First-principles data

compound; space group; case; method; remark; result
CN2Ta6; P-3m1; neutral carbon-on-nitrogen antisite defect, relative to the pure elements, supercell of 36 atoms; r²SCAN; -; formation energy 0.3 eV
Fe2NiW; I-4m2; -; SevenNet-l3i5 (machine-learned potential); -; bulk modulus 285 GPa
CaNi8; I4/mmm; neutral H interstitial, 27-atom cell, from the pure elements; PET-OMat-S (machine-learned potential); -; formation energy -0.2 eV
Ge3Se5Sn3Te; P3m1; lead incorporated on the tin sublattice (site 2 of 3), on 1 of 9 sublattice sites; HSE; -; "calculated widest gap near the Fermi level 0.389 eV; calculated gap between filled and empty levels 0.389 eV"
(11-20) CPbZr2 MAX phase surface; -; t_film = 6.7 Å; r²SCAN; -; surface energy 1.9 J/m2
(10-10) N3ScZr2 surface; P-3m1; t_film = 8.3 Å; HSE; -; density of states within about 0.2 eV of the Fermi level 0.299 states/eV per atom
Au2Ca6Cu10Ga9Mg3; P2; dopants far apart; r²SCAN; -; density of states within about 0.4 eV of the Fermi level 0.431 states/eV per atom
TiMoSi; Pnma; (001) surface, 12.0 Å film; HISS; -; calculated band gap 0.0 eV
(10-10) Bi4Pt3Te2 surface; P31m; t_film = 6.1 Å; HISS; doubtful: it includes the strain energy of another functional's geometry; surface energy 0.7 J/m2
Cr; Im-3m; -; optB88-vdW; -; density of states within about 0.4 eV of the Fermi level 0.787 states/eV per atom
P2Pd7SnTe2; I4/mmm; arsenic incorporated on the tellurium sublattice, on 1 of 4 sublattice sites; mBEEF; doubtful: it includes the strain energy of another functional's geometry; substitution energy 0.6 eV
Al2C5Hf2Si2; R3m; -; DFT-LDA; -; density of states within about 0.4 eV of the Fermi level 0.156 states/eV per atom